First-principles data

According to scalar-relativistic Hartree-Fock, an isolated pair of neutral N and Si atoms (lowest electronic state found, head-on collision, by centre-of-mass energy) (remark: not checked against measurements) has a closest-approach distance at 1 eV of 1.312 angstrom, a closest-approach distance at 3 eV of 1.247 angstrom, a closest-approach distance at 10 eV of 1.121 angstrom, a closest-approach distance at 30 eV of 0.955 angstrom, a closest-approach distance at 100 eV of 0.706 angstrom and a closest-approach distance at 300 eV of 0.4844 angstrom.
According to scalar-relativistic MP2, an isolated neutral He–Os atom pair (lowest electronic state found, head-on collision, vs. center-of-mass energy) (remark: not checked against measurements) has a closest-approach distance at 300 eV of 0.4729 angstrom, a closest-approach distance at 1000 eV of 0.300 angstrom and a closest-approach distance at 3000 eV of 0.1841 angstrom.
According to scalar-relativistic MP2, an isolated neutral Be–Ir atom pair (lowest electronic state found, head-on collision, vs. center-of-mass energy) (remark: not checked against measurements) has a closest-approach distance at 300 eV of 0.582 angstrom, a closest-approach distance at 1000 eV of 0.3908 angstrom and a closest-approach distance at 3000 eV of 0.2505 angstrom.
According to scalar-relativistic ωB97M-V, an isolated pair of neutral Sb and Ir atoms (lowest electronic state found, head-on collision, by centre-of-mass energy) (remark: not checked against measurements) has a closest-approach distance at 1000 eV of 0.757 angstrom and a closest-approach distance at 3000 eV of 0.558 angstrom.
At the scalar-relativistic PBE0 level, an isolated neutral F–Bi atom pair (lowest electronic state found, head-on collision, vs. center-of-mass energy) (remark: not checked against measurements; lacks spin-orbit coupling, which matters here) shows a closest-approach distance at 1 eV of 1.563 angstrom, a closest-approach distance at 3 eV of 1.509 angstrom, a closest-approach distance at 10 eV of 1.387 angstrom, a closest-approach distance at 30 eV of 1.218 angstrom and a closest-approach distance at 100 eV of 0.985 angstrom.
At the scalar-relativistic PBE0 level, an isolated neutral He–Cl atom pair (lowest electronic state found, head-on collision, vs. center-of-mass energy) (remark: not checked against measurements) shows a closest-approach distance at 1000 eV of 0.1831 angstrom and a closest-approach distance at 3000 eV of 0.0928 angstrom.
According to scalar-relativistic r2SCAN, an isolated neutral K–Ta atom pair (lowest electronic state found, head-on collision, vs. center-of-mass energy) (remark: not checked against measurements; lacks spin-orbit coupling, which matters here) has a closest-approach distance at 1 eV of 2.212 angstrom, a closest-approach distance at 3 eV of 1.959 angstrom, a closest-approach distance at 10 eV of 1.656 angstrom, a closest-approach distance at 30 eV of 1.382 angstrom and a closest-approach distance at 100 eV of 1.085 angstrom.
At the scalar-relativistic r2SCAN level, an isolated neutral Si–P atom pair (lowest electronic state found, head-on collision, vs. center-of-mass energy) (remark: not checked against measurements) shows a closest-approach distance at 1 eV of 1.551 angstrom, a closest-approach distance at 3 eV of 1.493 angstrom, a closest-approach distance at 10 eV of 1.359 angstrom, a closest-approach distance at 30 eV of 1.154 angstrom, a closest-approach distance at 100 eV of 0.855 angstrom and a closest-approach distance at 300 eV of 0.615 angstrom.
According to scalar-relativistic PBE0, an isolated neutral Mn–Y atom pair (lowest electronic state found, head-on collision, vs. center-of-mass energy) (remark: not checked against measurements) has a closest-approach distance at 1 eV of 1.889 angstrom, a closest-approach distance at 3 eV of 1.684 angstrom, a closest-approach distance at 10 eV of 1.460 angstrom, a closest-approach distance at 30 eV of 1.246 angstrom, a closest-approach distance at 100 eV of 1.006 angstrom and a closest-approach distance at 300 eV of 0.800 angstrom.
At the scalar-relativistic PBE0 level, an isolated pair of neutral Ge and La atoms (lowest electronic state found, head-on collision, by centre-of-mass energy) (remark: not checked against measurements) shows a closest-approach distance at 1000 eV of 0.666 angstrom and a closest-approach distance at 3000 eV of 0.4715 angstrom.
At the scalar-relativistic PBE0 level, an isolated neutral Cu–Se atom pair (lowest electronic state found, head-on collision, vs. center-of-mass energy) (remark: not checked against measurements) shows a closest-approach distance at 1000 eV of 0.574 angstrom and a closest-approach distance at 3000 eV of 0.3998 angstrom.
At the scalar-relativistic CCSD(T) level, an isolated neutral Ti–Au atom pair (lowest electronic state found, head-on collision, vs. center-of-mass energy) (remark: not checked against measurements) shows a closest-approach distance at 1 eV of 1.900 angstrom, a closest-approach distance at 3 eV of 1.797 angstrom, a closest-approach distance at 10 eV of 1.597 angstrom, a closest-approach distance at 30 eV of 1.365 angstrom and a closest-approach distance at 100 eV of 1.098 angstrom.
According to scalar-relativistic CCSD(T), an isolated neutral F–Zn atom pair (lowest electronic state found, head-on collision, vs. center-of-mass energy) (remark: not checked against measurements) has a closest-approach distance at 1000 eV of 0.4032 angstrom and a closest-approach distance at 3000 eV of 0.2608 angstrom.
At the scalar-relativistic MP2 level, an isolated neutral Ti–Rh atom pair (lowest electronic state found, head-on collision, vs. center-of-mass energy) (remark: not checked against measurements; less sure, as one determinant describes the pair poorly; far from CCSD(T), as second order isn't enough) shows a closest-approach distance at 1 eV of 1.455 angstrom, a closest-approach distance at 3 eV of 1.430 angstrom and a closest-approach distance at 10 eV of 1.346 angstrom.
At the scalar-relativistic CCSD(T) level, an isolated neutral Sb–Te atom pair (lowest electronic state found, head-on collision, vs. center-of-mass energy) (remark: not checked against measurements) shows a closest-approach distance at 1 eV of 2.064 angstrom, a closest-approach distance at 3 eV of 1.979 angstrom, a closest-approach distance at 10 eV of 1.803 angstrom, a closest-approach distance at 30 eV of 1.566 angstrom, a closest-approach distance at 100 eV of 1.266 angstrom and a closest-approach distance at 300 eV of 1.009 angstrom.
According to scalar-relativistic CCSD(T), an isolated neutral Al–Mn atom pair (lowest electronic state found, head-on collision, vs. center-of-mass energy) (remark: not checked against measurements) has a closest-approach distance at 3000 eV of 0.2867 angstrom.